Within r2SCAN+rVV10, the reaction HfCl4 → HfCl3* + Cl* at a full inhibitor layer of (dimethylamino)dimethyl(octyl)silane (bound by SiMe2(nOct)(NMe2) → SiC11H26N* + CH3*; 1.3 per nm²), less one molecule per cell, on W (110), bare (1.48 nm² cell) is found to have a Bader charge of the reacting W atom at the transition state of 0.16 e, a Bader charge of the reacting Hf atom at the transition state of 1.85 e and a Bader charge of the reacting Cl atom at the transition state of -0.64 e.